r2SCAN run on Ca2PdNiZn (Imm2, orthorhombic) finished: d_max from Pd to its first coordination shell = 3.015 Å